{"compound": "H-terminated Si(100)-(2×1), one H per dimer atom", "system": "etch step Cl(g) → Cl (on its neighbour Si), with none of the surface's bonds parted (the first reaction of Cl• near the Si-Si back bond of (*Si)2SiCl2; once the site has reacted with 1 HCl), 1.18 nm² cell", "method": "HSE06-D3(BJ)//r2SCAN+rVV10", "remark": "this method missed its lab check on barriers; a barrierless path may exist; a structure isn't fully relaxed; another bond may react more easily; its electronic state is in doubt; semilocal DFT tends to lower or remove radicals' barriers; the etchant has already bound at the start; the saddle covers only part of the step; the saddle may be that of another motion", "reverse barrier [eV]": 0.31}